Formula  Space group  System  Method  Remark  Result
CrSnVO$_{6}$  P4$_{2}$nm, #102  absolute temperature 300 K  r2SCAN+U  -  phononic part of the thermal conductivity 8.2 W/m-K; k$_{L}$ (no isotope scattering) 8.3 W/m-K; κ$_{L}$ at 100 nm grain size 5.5 W/m-K; phononic thermal diffusivity 2.8 mm²/s; C$_{V}$ 2.89 MJ/(m³ K); heat-capacity-weighted anharmonic linewidth (% of frequency) 2.4
Rh$_{3}$InPbS$_{2}$  R$\bar{3}$m, #166  -  r2SCAN with spin–orbit coupling  The undoped crystal's own electrons and holes change the coefficient by 10 μV/K or more up to 10²¹ per cm³ at 300 K, up to 10²¹ at 600 K and up to 10²¹ at 900 K, and the second set's often at heavier doping and lower temperature too. Those values, of which some even have their sign reversed, hang on the overlap, and on giving electrons and holes the same relaxation time. r2SCAN can close a real gap. HSE06 gives these bands no gap  σ$_{aa}$/τ at zero doping and T = 300 K 86 ×10¹⁸ per Ω m s; σ$_{aa}$/τ at zero doping and T = 600 K 90 ×10¹⁸ per Ω m s; σ$_{aa}$/τ at zero doping and T = 900 K 95 ×10¹⁸ per Ω m s; relaxation-time-normalized electrical conductivity of the undoped crystal parallel to the c axis at 300 K 37 ×10¹⁸ per Ω m s; relaxation-time-normalized electrical conductivity of the undoped crystal parallel to the c axis at 600 K 43 ×10¹⁸ per Ω m s; relaxation-time-normalized electrical conductivity of the undoped crystal parallel to the c axis at 900 K 51 ×10¹⁸ per Ω m s
Ba3NF3  P21/m  -  r²SCAN  -  ω$_{max}$ 423 cm⁻¹; zone-center wavenumber ν$_{LO}$ of the highest longitudinal mode 421 cm⁻¹; DOS-weighted average phonon frequency ω$_{av}$ 162 cm⁻¹; equivalent Debye temperature for the first phonon frequency moment 311 K; maximum phonon gap 0 cm⁻¹; ZPE 30.1 meV/atom
GaAsO$_{4}$  C222$_{1}$, #20  mobile holes (h⁺)  r2SCAN with spin–orbit coupling  The holes are so heavy that they may hop rather than move in bands, which the calculation assumes  Seebeck coefficient α for a doping density of 1e+18/cm³ at 600 K 834 μV K⁻¹; Seebeck coefficient α for a doping density of 1e+19/cm³ at 600 K 636 μV K⁻¹; Seebeck coefficient α for a doping density of 1e+20/cm³ at 600 K 438 μV K⁻¹; Seebeck coefficient α for a doping density of 1e+21/cm³ at 600 K 242 μV K⁻¹
Sr5Ta4O15  P-3c1  at 600 K  r²SCAN  -  median mean free path of heat carriers 7.0 nm; κ-weighted median phonon speed 2.4 km/s; median τ$_{ph}$ (heat carriers) 2.4 ps
Ba$_{2}$MnNbO$_{6}$  I4/mmm, #139  -  r2SCAN+U  -  root-mean-square displacement of oxygen along the c axis at 298 K 0.087 Å; root mean square atomic displacement (O, ⊥ c, 298 K) 0.079 Å
chalcopyrite BeGeN$_{2}$  -  mobile holes (h⁺)  HSE06 with spin–orbit coupling  -  maximum power factor per unit relaxation time (PF/τ) at 300 K 22 ×10¹⁰ W/(m K² s); maximum power factor per unit relaxation time (PF/τ) at 600 K 62 ×10¹⁰ W/(m K² s); maximum power factor per unit relaxation time (PF/τ) at 900 K 100 ×10¹⁰ W/(m K² s)
CrMoF$_{6}$  R$\bar{3}$, #148  -  r2SCAN+U  -  root-mean-square displacement of chromium along the c axis at 298 K 0.069 Å; root mean square atomic displacement (Cr, ⊥ c, 298 K) 0.073 Å; root-mean-square displacement of molybdenum along the c axis at 298 K 0.068 Å; root mean square atomic displacement (Mo, ⊥ c, 298 K) 0.073 Å; root-mean-square displacement of fluorine along the c axis at 298 K 0.108 Å; root mean square atomic displacement (F, ⊥ c, 298 K) 0.103 Å
Zn$_{2}$Mo$_{3}$O$_{8}$  P6$_{3}$mc, #186  -  r2SCAN+U  -  hole Fröhlich parameter α$_{h}$ 4.57; average ħω_LO 64 meV
Ba$_{2}$NiTe$_{4}$O$_{10}$Cl$_{2}$  P$\bar{1}$, #2  -  r2SCAN+U  without LO-TO splitting  highest-frequency Γ mode without LO–TO splitting 762 cm⁻¹
BaSr$_{2}$F$_{8}$  Immm, #71  -  r²SCAN  has imaginary modes; without LO-TO splitting  highest-frequency Γ mode without LO–TO splitting 402 cm⁻¹
HoAgSe$_{2}$  I4$_{1}$md, #109  -  r²SCAN  -  main Raman peak position 52 cm⁻¹; percent area of the most intense Raman band 30; Raman efficiency dS/dΩ of the most intense line 560 ×10⁻⁹ per cm per sr; spectrally integrated Raman efficiency (all bands) 1900 ×10⁻⁹ per cm per sr; Tr(ε$_{∞}$)/3 7.92